r²SCAN predicts that Rb3BN2 (R-3c, rhombohedral) (gap: HSE06, wavelength: 589, thickness: 500) has a theoretical EP at the smallest direct gap of 0.00 eV.

r2SCAN+rVV10 predicts that AsTeI (C2/m, monoclinic) has a theoretical EP at the smallest direct gap of 0.00 eV.

r²SCAN predicts that Cs2Sr(N3)4 (Cmcm, orthorhombic) has a theoretical EP at the smallest direct gap of 0.00 eV.

r²SCAN gives BaCuSbTe3 (Pmn21, orthorhombic) a theoretical EP at the smallest direct gap of 0.00 eV.